DFT results

Task: estimate the DFT (PBEsol) result for In2AlGa5Sb2As6 (space group Fmm2).
Answer: InAl3SbAs3–InGa3SbAs3 mixing energy (Pmm2 endmembers as reference) 5.443 meV atom⁻¹